Task: estimate the GGA-PBEsol result for L10 TaIr.
Answer: magnetic moment per atom 0.00 Bohr magnetons per atom

Task: estimate the r2SCAN+rVV10 result for Ti2O3(TeO3) (P21/c, #14).
Answer: bulk modulus 61 GPa

Q: What does r2SCAN+rVV10 give for Tl2MgGeSe4 (C2/c, #15)?
A: The density is 5.99 g/cc, the formation energy with respect to competing phases is 33 meV per atom and the cohesive energy Ec is 3.33 eV atom⁻¹.

Q: What does r²SCAN give for CaV6O16 (Pm, #6)?
A: The magnetic moment per atom is 0.00 Bohr magnetons per atom.

Q: What does r2SCAN+U give for RbFeF6 (R-3, #148)?
A: The max. atomic moment is 2.51 μB, the magnetisation μ0M is 0.00 T and the energy of the lowest non-ferromagnetic order relative to the ferromagnetic state is -1 meV per magnetic atom.

Task: estimate the r²SCAN result for the (10-1) surface of PdPtP4 (P21/c).
Answer: surface energy 1.66 J m-2

Task: estimate the r²SCAN result for Pd2PtZnAl2 (Pmc21, #26).
Answer: plasma frequency anisotropy ωp,mid/ωp,max along the principal axes 0.98, solar absorptivity of a planar surface 26 %, visible light transmission (VLT) at 10 nm film thickness 58 %, −Re(ε)/Im(ε) at a wavelength of 800 nm 4.76, spectral reflectance at 800 nm 92 % and difference in reflectivity between polarization directions at a wavelength of 800 nm 1 points

Q: What does r²SCAN give for MgMo2O6 (P42/mnm)?
A: The magnetic moment per atom is 0.00 Bohr magnetons per atom.